{"formula": "tetragonal LaIrPdSb2", "sg": "P4/nmm, tetragonal", "xc": "r2SCAN", "ρλ along the worst axis [×10⁻¹⁶ Ω m²]": 37.7}
{"formula": "orthorhombic Ti6Rh5Au", "sg": "Immm, orthorhombic", "xc": "r2SCAN", "ρλ along the worst axis [×10⁻¹⁶ Ω m²]": 13.5}
{"formula": "monoclinic Ba3Ga2Ge4", "sg": "C2/m, monoclinic", "xc": "r2SCAN", "ρλ along the worst axis [×10⁻¹⁶ Ω m²]": 34.0}
{"formula": "orthorhombic La2AlSe", "sg": "Cmcm, orthorhombic", "xc": "r2SCAN+rVV10", "ρλ along the worst axis [×10⁻¹⁶ Ω m²]": 46.4}
{"formula": "tetragonal V2CrRu", "sg": "P4/mmm, tetragonal", "xc": "r2SCAN", "ρλ along the worst axis [×10⁻¹⁶ Ω m²]": 14.7, "charge-current spin polarization P_j [%]": 36}
{"formula": "trigonal Sc2HfRu3", "sg": "P-3m1, trigonal", "xc": "r2SCAN", "ρλ along the worst axis [×10⁻¹⁶ Ω m²]": 9.90}
{"formula": "orthorhombic NbPN3", "sg": "Amm2, orthorhombic", "xc": "r2SCAN", "ρλ along the worst axis [×10⁻¹⁶ Ω m²]": 412}
{"formula": "Ba6Pd2PtAg", "sg": "R3", "xc": "r2SCAN", "ρλ along the worst axis [×10⁻¹⁶ Ω m²]": 45.1}
{"formula": "tetragonal Mn3Pd4Ge", "sg": "I4/mmm, tetragonal", "xc": "r2SCAN", "ρλ along the worst axis [×10⁻¹⁶ Ω m²]": 27.4, "charge-current spin polarization P_j [%]": 31}
{"formula": "Nb2CAs MAX phase", "xc": "r2SCAN", "ρλ along the worst axis [×10⁻¹⁶ Ω m²]": 14.1}
{"formula": "monoclinic AgIn4Ga2", "sg": "Cc, monoclinic", "xc": "r2SCAN", "ρλ along the worst axis [×10⁻¹⁶ Ω m²]": 18.7}
{"formula": "hexagonal LaNi6Ge4", "sg": "P-6m2, hexagonal", "xc": "r2SCAN", "ρλ along the worst axis [×10⁻¹⁶ Ω m²]": 21.6}